Simulation summary

Within ωB97X-D3(BJ), the product complex of the gas-phase ligand exchange Cu(hfac)(cod) + AlH3 → CuH(cod) + AlH2(hfac) (singlet; cod: 1,5-cyclooctadiene, hfac: hexafluoroacetylacetonate) is found to have a Cu–O separation for the bond that undergoes scission in the reaction of 3.35 angstrom, a Mayer bond order of the Cu–O bond broken in the reaction of 0.00, an Al–H separation for the bond that undergoes scission in the reaction of 1.81 angstrom, a Mayer bond order of the Al–H bond broken in the reaction of 0.49, a d(Cu–H) for the bond formed by the reaction of 1.64 angstrom and a Cu-H MBO (bond formed on reaction) of 0.41. the protonolysis reaction CuI(g) + H2O2(g) → Cu(OOH)(g) + HI(g) was studied in ωB97X-D3(BJ), where its r(Cu–O) for the bond formed in the first product equals 1.82 angstrom, its Mayer bond order of the first product's new copper–oxygen bond equals 0.86, its Cu Hirshfeld charge (first product) equals 0.43 e, its H-I bond length in the second product (bond formed by the reaction) equals 1.61 angstrom and its Mayer bond order of the new H-I bond in the second product equals 0.99.